Calculated properties

| Compound | Symmetry | System | Theory | Remark | Result |
|---|---|---|---|---|---|
| baddeleyite (ZrO2) | - | Cl_O–F_O pair, charge -1, spin 1/2, on the O site with 3 Zr at a mean 2.09 Å and the O site with 3 Zr at a mean 2.09 Å, about C1 symmetry, nucleus: Zr with 6 O at 2.09 to 2.37 Å and 1 Cl at 2.49 Å, with the most spin | DFT-HSE06 | not checked against measurements; this charge is never the stable one | ⁹¹Zr quadrupole coupling constant CQ -19.2 MHz; quadrupolar asymmetry parameter ηQ 0.28 |
| HfZrO4 | Pc | La on Zr's site, polar orthorhombic phase, Hf and Zr in alternate (001) planes, charge +1, spin 1, about C1 symmetry, nucleus: Zr with 7 O at 2.02 to 2.28 Å, 7.23 Å from the atom with the most spin | PBEsol on HSE06 geometries | a lower, rearranged state exists; the defect's images may have set the spin's place | ⁹¹Zr quadrupole coupling constant CQ 35.9 MHz; Voronoi spin population of the atom -0.009 electrons |
| wurtzite AlN | - | Zr_Al–V_Al pair, charge -1, spin 1/2, about C1 symmetry, nucleus: Zr with 5 N at 1.93 to 2.52 Å, part of the defect, 4.27 Å from the atom with the most spin | DD-PBE0 on HSE06 geometries | the sign means little, as η is near 1 | ⁹¹Zr quadrupole coupling constant CQ -40.1 MHz |
| zircon-type ZrSiO4 | - | La_Zr defect, charge 0, spin 1/2, about C1 symmetry, nucleus: Zr with 8 O at 2.05 to 2.31 Å, 2.11 Å from the atom with the most spin | PBEsol on HSE06 geometries | the defect's images may have set the spin's place | ⁹¹Zr quadrupole coupling constant CQ -26.8 MHz; Voronoi spin population of the atom -0.009 electrons |
| bixbyite Y2O3 | - | Si_Y–Zr_Y pair, charge +1, spin 1/2, on the Y site with 6 O at a mean 2.28 Å and the Y site with 6 O at a mean 2.28 Å, about C1 symmetry, nucleus: Zr with 6 O at 2.05 to 2.76 Å, part of the defect and with the most spin | r2SCAN on HSE06 geometries | not checked against measurements; this charge is never the stable one | ⁹¹Zr quadrupole coupling constant CQ -52.4 MHz |
| zinc-blende GaP | F-43m | Zr on Ga's site, charge -1, spin 1, about Td symmetry, nucleus: Zr with 4 P at 2.51 to 2.52 Å, part of the defect and with the most spin | PBEsol on HSE06 geometries | not checked against measurements; a mean over unlike nuclei or directions | ⁹¹Zr quadrupole coupling constant CQ 0.00 MHz |
| monoclinic HfO2 | - | La_Hf–Zr_Hf pair, charge +1, spin 1, about C1 symmetry, nucleus: Zr with 7 O at 2.05 to 2.20 Å, part of the defect, 2.05 Å from the atom with the most spin | r2SCAN on HSE06 geometries | - | ⁹¹Zr quadrupole coupling constant CQ 10.7 MHz; Voronoi spin population of the atom -0.023 electrons |